Calculated properties

1. gaseous TaH2Cl3, name: trichlorodihydridotantalum: ωB97M-V//ωB97X-D3(BJ) Cl 3p share of the orbital emptied by vertical ionization 49 %, H 1s share of the orbital emptied by vertical ionization 33 %, Ta 5d share of the orbital emptied by vertical ionization 16 %, root-mean-square radius of the orbital emptied by vertical ionization 2.1 Å
2. the reaction Ti(CH3)2* → Ti(CH2)(CH3)* + H* on Si-terminated C49-TiSi2(021) (axes a < c < b): harmonic transition-state theory on r2SCAN+rVV10//rev-vdW-DF2 (remark: the same calculation in rev-vdW-DF2 missed its lab check on barriers; a bond is so stretched that an adsorbate may be little more than its pieces; the barrier may be far too high, as the path may not begin at the reactant's lowest pose) log10 of the forward rate constant in s⁻¹ (200 °C) 6.4, log10 of the forward rate constant in s⁻¹ (300 °C) 7.6, log10 of the forward rate constant in s⁻¹ (400 °C) 8.4
3. sapphire (Al2O3), vacancy on the oxygen sublattice (VO), total magnetization (μB): 1 for q = +1, 0 for q = 0: HSE (remark: such barriers missed their lab check, and real ones can be far lower) classical capture barrier from the configuration-coordinate curves (electron capture at charge +1) 1.15 eV, Marcus capture barrier (electron capture at charge +1) 0.87 eV, classical capture barrier from the configuration-coordinate curves (hole capture at charge 0) 0.90 eV, Marcus capture barrier (hole capture at charge 0) 0.87 eV
4. amorphous HfO2 with 6.7×10¹⁴ OH/cm², reaction [C6H6N]* + Hf(MeCp)2Me2 → Me* + [C6H6N]Hf(MeCp)2Me (Hf(MeCp)2Me2 = dimethylbis(methylcyclopentadienyl)hafnium) at a full inhibitor layer of aniline (bound by aniline + OH* → C6H6N* + H2O; 4.2 per nm²), less one molecule per cell,, 1.19 nm² supercell, gas pressure 10 Pa: transition-state theory on rev-vdW-DF2//r2SCAN+rVV10 (remark: not checked against measurements; from a constrained structure, not a true saddle; one patch of a glass that a learned potential made; with estimated vibrations) log10 of the net rate per site in s⁻¹, ignoring competing reactions (150 °C) -17.8, log10 of the net rate per site in s⁻¹, ignoring competing reactions (250 °C) -15.0, log10 of the net rate per site in s⁻¹, ignoring competing reactions (350 °C) -13.1
5. α-cristobalite SiO2(101) with 4.9 single silanols per nm², surface O atom (bonded to H and Si, and to Al of the adsorbate; donating an H bond to O; 0.1 Å below the adsorbate-free surface's top heavy atom) beside the adsorbed product of the step O-H* + AlEt3 → O-AlEt2* + C2H6, coverage 0.61 per nm²: r2SCAN on r2SCAN+rVV10 geometries (remark: the product may have lower forms) Bader charge of O (ground state) -1.53 e, Bader charge of O (with the core hole, counting its charge) -0.94 e
6. amorphous InGaZnO4 of low density (5.53 g/cm³), In atom (neighbours O at 2.05, 2.06, 2.11, 2.18 and 2.49 Å; nearest metal Ga at 3.01 Å; 4.38 Å from the defect) at an O vacancy (charge +1; the missing O was bonded to 2 In and 1 Ga; nearest metals In at 2.0 Å, In at 2.2 Å, Ga at 2.8 Å, Zn at 3.8 Å and Zn at 4.0 Å): HSE06 on r2SCAN geometries (remark: not checked against measurements; a learned potential made the glass; this method's Ga and In couplings were 30 to 70% too small in two measured radicals; the isotropic part lacks core polarization; this form is never the stable one in HSE06) isotropic ¹¹⁵In hyperfine coupling 96.3 MHz, principal ¹¹⁵In hyperfine value (smallest in size) 94.5 MHz, principal ¹¹⁵In hyperfine value (middle in size) 95.7 MHz, principal ¹¹⁵In hyperfine value (largest in size) 98.7 MHz
7. RhH(CO)* → RhH* + CO* on Rh(111): harmonic transition-state theory on rev-vdW-DF2 (remark: this method missed its lab check on barriers) log10 of the forward rate constant in s⁻¹ (200 °C) 10.5, log10 of the forward rate constant in s⁻¹ (300 °C) 11.0, log10 of the forward rate constant in s⁻¹ (400 °C) 11.3, log10 of the backward rate constant in s⁻¹ (300 °C, per site at unit coverages) 11.4
8. MgO, boron substitutional on magnesium (BMg), charge 0, spin 1/2, about C3v symmetry, nucleus: Mg with 6 O at 1.96 to 2.13 Å, 4.7 Å from the atom with the most spin, mean of 3 alike: HSE (remark: the isotropic part lacks core polarization) isotropic ²⁵Mg hyperfine coupling a -3.04 MHz, axial ²⁵Mg hyperfine coupling b (A∥ = a + 2b) -0.17 MHz